Formula	Symmetry	Case	expt.	Functional	Remark	Result
cubic ScLaO3	-	-	-	r2SCAN meta-GGA	-	bulk modulus 172 GPa
PdNiSi2	P21/m	(001) plane strained biaxially by +1.5%, remaining dimensions unchanged	-	WC	-	calculated band gap 0.00 eV
GaAlN2	C2/m	on the lattice of ScAlN2	-	DFT-LDA	-	calculated band gap 0.70 eV
NaCo3B	P6/mmm	-	-	DFT (PBE)	-	largest spin moment on one atom 1.100 μB
SnO	-	2D sheet, -1.2% in-plane biaxial strain	-	r2SCAN meta-GGA	-	ionization potential 5.85 eV
Si2CGe	R3m	-	-	r²SCAN+SOC	doubtful: it includes the strain energy of another functional's geometry	formation energy 0.31 eV/atom
InGa2As3	Imm2	-0.5% biaxial strain in the (010) plane	-	MACE-MPA-0 (machine-learned potential)	-	lowest optical phonon at the zone centre (negative if imaginary) 59.54 cm⁻¹
Bi2Sb4Se2Te7	C2/m	under uniaxial strain of +2.4% in the [010] direction	-	PBE+D3(BJ)	-	longest distance from Sb to its first shell of neighbours 3.103 Å; mean transverse strain -0.813 %
Al6Se5S	-	sheet	-	DFT (PBE)	-	mean distance to the nearest neighbour 2.437 Å; height between the outermost atoms 4.976 Å; lattice constant a 3.746 Å; lattice constant b 19.45 Å; mean distance from the Al site to its 4 nearest neighbours 2.485 Å
Sc2AgCuCl8	P-4	biaxial ε_∥ = +3%, (110) plane	-	DFT (PBE)	-	electron effective mass 1.21 m_e
Pt7Ni	P2/m	biaxial ε_∥ = -2%, (001) plane	-	DFT (PBEsol)	-	magnetic moment 0.18 μB/atom
Zr9V4Rh	P63/mmc	-	-	DFT (PBE)	-	volume 19.9 Å³/atom
tetragonal BaTiO3	P4mm	at 2.5 GPa	BaTiO3 (perovskite, P4mm) at ambient pressure: density = 6 g/cm³ (approximate); BaTiO3 (tetragonal perovskite, P4mm) at ambient pressure: a = 3.99, c = 4.03 Å	DFT (PBE)	-	lattice constant a 3.989 Å; lattice constant c 4.135 Å; density 5.885 g/cm³; mean distance to the nearest neighbour 2.095 Å; shortest distance from Ba to its first shell of neighbours 2.807 Å; longest distance from Ba to its first shell of neighbours 2.940 Å
HfTiGe2Si2	F222	biaxial ε_∥ = -1.2%, (001) plane	-	DFT (PBE)	-	density of states within about 0.2 eV of the Fermi level 0.357 states/eV per atom; energy relative to the unstrained cell 3.957 meV/atom; mean in-plane stress, positive in tension -3.307 GPa
Ti2PbC	P63/mmc	-	-	optB88-vdW	-	density of states within about 0.2 eV of the Fermi level 0.542 states/eV per atom
KSbO2	R-3m	-	-	DFT (PBE)	doubtful: the gap is so narrow that the bands may be inverted	hole mass (harmonic mean over directions) 2.088 m_e
Ba3ZrTi2O9	Amm2	biaxial ε_∥ = +1%, (001) plane	-	DFT-LDA	-	hole mass (harmonic mean over directions) 1.341 m_e
Ba3CaMg2B3O9F3	R3	-	-	SevenNet-0 (machine-learned potential)	-	volume 14.6 Å³/atom
Mg3Na2P2S	P4/mmm	biaxial ε_∥ = -2.4%, (001) plane	-	r2SCAN meta-GGA	-	density of states within about 0.2 eV of the Fermi level 0.159 states/eV per atom; energy relative to the unstrained cell 9.609 meV/atom; mean in-plane stress, positive in tension -3.425 GPa
Sb3GaPAs3	Pmm2	-	-	PET-OMAD-S (machine-learned potential)	without LO-TO splitting	highest zone-center phonon 295 cm-1
6H-SiC	-	+3.6% shear deformation between [11-20] and [0001]	SiC (6H, P63mc): hole mass = 1 m_e (p-type, Hall measurements)	DFT (PBE)	-	hole mass (harmonic mean over directions) 0.603 m_e; energy relative to the unstrained cell 6.807 meV/atom; shear stress 5.758 GPa
Cd3ZnS4	P-43m	6 GPa	-	Stillinger-Weber (force field)	-	volume 21.6 Å³/atom
Mg6SeSTe4	C222	-	-	PBE+D3(BJ)	doubtful	hole mass (harmonic mean over directions) 0.470 m_e
nantokite (CuCl)	-	under uniaxial strain of +3% in the [110] direction	-	DFT (PBE)	doubtful	mean transverse strain -1.171 %